Calculated properties

Calculations on CI3F (Pnma) (at 6 gigapascals) with r2SCAN+D3(BJ) yield an average volume per atom of 24.6 Å³/atom. With PBEsol, we obtain for Mg3Cd2HgTe6 (magnesium cadmium mercury telluride) (Cm) (-1.5% axial strain in the [100] direction) an average volume per atom of 33.7 Å³/atom. Calculations on intermetallic Au3Cu (I4/mmm) with r²SCAN yield a ρ of 16.82 g/cm^3, an average distance from each atom to its closest neighbor of 2.828 Å, a lattice parameter along the a axis of 3.999 Å, a lattice constant c of 8.081 Å and a minimum Au–neighbor distance d_min of 2.828 Å. Calculations on intermetallic Mg3Dy (Fm-3m) with PBEsol (remark: not the ground state) yield a largest atomic spin magnetic moment of 4.593 μ_B.